Calculated properties

compound & system & theory & remark & ε(0/-1) − E_VBM, 4H-SiC [eV] & 0/-1 charge-transition level with respect to the 4H-SiC CBM, positive below it [eV] & (0/-1) charge transition level above the VBM of amorphous SiO2 [eV] & CTL (0/-1) depth below the a-SiO2 CBM [eV] \\
\hline
interstitial H near the interface of nitrided SiO2 on 4H-SiC(11-20) & 1.5 Å into the 4H-SiC from interface 2, bonded to 1 N at charge +1, bonded to 2 Si at charge -1 & DFT-HSE06 & one site in one model; a metastable level; its depth differs with its charge; this method missed its lab check & 2.06 & 1.08 & 4.65 & 2.82 \\